1. PaNCl (Pmmn): r2SCAN+rVV10 shifted to the HSE06 gap theoretical absorption onset energy minus bandgap 0.26 eV, absorption threshold for vertical transitions at α = 10 μm⁻¹ 1.61 eV, coefficient of direct absorption for 589 nm light 32 per μm, ideal solar conversion efficiency of a 0.5 micron thick PV cell without phonon-assisted absorption 24.1 %